{"formula": "wurtzite GaN", "sg": "P63mc", "case": "Ca on Ga's site next to Sn on Ga's site, charge +1, spin 1/2, about C1 symmetry, nucleus: Ga with 4 N at 1.93 to 1.95 Å, 4.65 Å from the atom with the most spin", "xc": "r2SCAN on HSE06 geometries", "remark": "the sign means little, as η is near 1", "C_Q(⁶⁹Ga) [MHz]": 4.30}